Calculated properties

r²SCAN run on S at the fcc Rh Σ9 (221)[1-10] symmetric tilt GB, substitutional at the most compressed Rh site, one solute per 0.87 nm² (remark: this method missed its lab check) finished: E_seg relative to a substitutional site in bulk Rh (negative if bound) = -0.08 eV